compound; symmetry; case; experimental value; theory; remark; result
the aqueous equilibrium [NbF5(OH)]⁻ + HF ⇌ [NbF6(H2O)]⁻; -; -; -; r2SCAN-D4/SMD//B3LYP-D4 with 12 explicit outer waters; not checked against measurements, and ωB97M-V/SMD's mean absolute error on binding constants is 1.8 log units; log K at 25 °C -0.5
gas-phase dissociation W(iPr)Cl5 → WCl5 + iPr; -; -; -; B2GP-PLYP-D3(BJ)//ωB97X-D3(BJ); not checked against measurements; ΔE_diss(0 K) 1.03 eV
H_i in a-In-Zn-O (In:Zn = 1:2); -; Fermi level at the conduction band edge, relative to ½H2; -; DD-PBE0; "a learned potential made the glass; the activation energy is too high, to judge by measurements"; σ(E_f,min + E_m,LR) over samples, q = +1 0.09 eV
TiO2 in the rutile structure with Te occupying 1 of the Ti sites in 16 formula units; -; stress-free, space group Fmm2, the ideal rutile cell's axes a ≤ b; -; r2SCAN+rVV10; "not checked against measurements; functionals disagree on how polar it is; the cell is polar, so this may be a frozen ferroelectric's response; its symmetry isn't settled; undoped rutile TiO2 comes out much too soft; includes local shifts around the defects"; ionic polarisation (point-charge model, formal valences) 3.2 μC/cm2
(001)Ge/GeO2 structure (model no. 2); -; "Ge atom (bonded to 4 Ge at 2.45 to 2.46 Å; 8.6 Å into the Ge from the interface) in a stack"; -; hybrid DFT (HSE06); one small model of the interface; q_IAO(Ge) in the ground state 0.00 e
Hf0.5Zr0.5O2 with the monoclinic P21/c structure, La acceptors on 12.5% of the cation sublattice, O-site vacancies (3.12%) providing charge compensation; -; σ = 0, single SQS configuration, Hf14Zr14La4O62; -; DFT (LDA); not checked against measurements; ΔE vs. Pca2_1 -1.3 meV per formula unit
near-interfacial V_O in an amorphous SiO2/InGaZnO4 bilayer, both layers amorphous; -; 1.5 Å from interface 2 in a-SiO2, coordinated by 2 Si; -; DFT (r2SCAN); "one site in one model; shallow levels aren't counted; includes a wider rearrangement of the stack"; thermodynamically stable charge state for all Fermi levels in the gap of amorphous InGaZnO4 2 e
O vacancy near the monoclinic-HfO2(001)/amorphous-SiO2 interface; -; 0.2 Å into the monoclinic HfO2 from interface 1, total charge 0, reaction: the O vacancy + H2 → 2 H on its cations; -; HISS; "one path at one site in one model; not checked against measurements"; "E_a,fwd 0.85 eV; E_TS − E_FS 1.94 eV; reaction energy (negative = exothermic) -1.09 eV"
diamond cubic Si; Fd-3m; Bi on Si's site; Si (Fd-3m): defect level below the conduction band = 0.071 eV (for Bi, donor, ionization energy), defect level below the conduction band = 70.6 meV, or 0.0706 eV (for Bi, substitutional donor, +/0); DD-RSH-CAM; "spin-orbit coupling matters here, and is left out; a less sure level; may be too deep; this method missed its lab check"; "(+/0) level relative to the valence band maximum 1.02 eV; (+/0) level's depth below the conduction band minimum 0.06 eV"
TiN(111) with a mixed O/OH termination (O:OH = 2:1) filling all sites of the next N layer; -; "surface Ti atom (bonded to H and 3 O, and to 2 Cl and Mo of the adsorbate; 0.8 Å above the adsorbate-free surface's top heavy atom) beside intact adsorbed MoCl5, coverage 1.08 × 10¹⁴ cm⁻²"; -; PBEsol ΔSCF on r2SCAN+rVV10 geometries; "its lab check passed, but had no case like this; an idealized termination; may be in another magnetic state; its calibration, in a metal, may not carry over; a bond of the surface opens; may include a change of magnetic state"; E_B(Ti 2p3/2) (E_F = 0, calibrated to one experimental line) 455.06 eV
aqueous cleavage of the Si-F bond of SiF3-F by HO2⁻ (keeping its O-O bond); -; extra explicit waters: 3, etchant: 1 M, mechanism: associative; -; ωB97M-V/SMD//B3LYP-D4; this method missed its lab check; "electronic part (gas phase) of the Gibbs activation barrier at 25 °C 111.6 kJ/mol; continuum solvation contribution to the Gibbs energy of activation at 25 °C -43.3 kJ/mol; contribution of the zero-point energy change to the free energy of activation at 25 °C -9.7 kJ/mol; ΔH‡_thermal (25 °C, excl. ZPE) -4.1 kJ/mol; ΔG‡ − ΔH‡ at 25 °C (entropic term, −TΔS‡) 11.0 kJ/mol"
adsorbed Au cluster of size n = 4 on an isolated MoS2 monolayer with a 1/16 fraction of S vacancies in its top S plane; -; most favorable adsorption geometry found, cluster unreacted with the surface; -; DFT-PBEsol; the same calculation in r2SCAN+rVV10 missed its lab check; "E_form per atom (vs. bulk metal) 0.99 eV; per-atom atomisation energy of the adsorbed cluster into gas-phase atoms, leaving the clean slab 2.74 eV"
amorphous 1:4:1 indium-gallium-zinc oxide; -; Ga atom (bonded to 5 O at 1.88 to 2.06 Å), quenched structure 1, no defects; -; HSE06 on r2SCAN geometries; "such values missed their lab check; a learned potential made the glass"; C_Q (e²qQ/h) of ⁷¹Ga 27.3 MHz
atomic F adsorbed on fluorinated wurtzite ZnO(10-10), with 11.9 F per nm²; -; coverage of 0.75 × 10¹⁴ cm⁻²; -; r2SCAN+rVV10; "not checked against measurements; the gap nearly closes, so it's sensitive to the cell and method; the surface is metastable, as it has a lower form; a bond of the surface opens"; "adsorption energy E_ads (negative = exothermic) -2.50 eV; adsorption energy relative to ½ F2 -1.64 eV"
one Na atom on free-standing graphene with a divacancy rebuilt as three pentagons and three heptagons; -; where it lands; -; r2SCAN+rVV10; -; "Bader charge of Na 0.91 e; Hirshfeld moment on Na 0.00 μB; total spin moment M_tot 0 μB; shortest Na-C distance 2.58 Å"
Ti3O; P-31c; r2SCAN structure; -; LAK + Boltzmann transport with a constant mean free path; not checked against measurements; "transverse ordinary magnetoresistance Δρ/ρ_0 (three-axis mean, B × mean free path = 100 T·nm) 1.7 %; transverse ordinary magnetoresistance Δρ/ρ_0 (three-axis mean, B × mean free path = 1000 T·nm) 45 %; longitudinal orbital MR (three-axis average, field × mean free path = 100 T nm) 0.73 %; longitudinal orbital MR (three-axis average, field × mean free path = 1000 T nm) 15 %"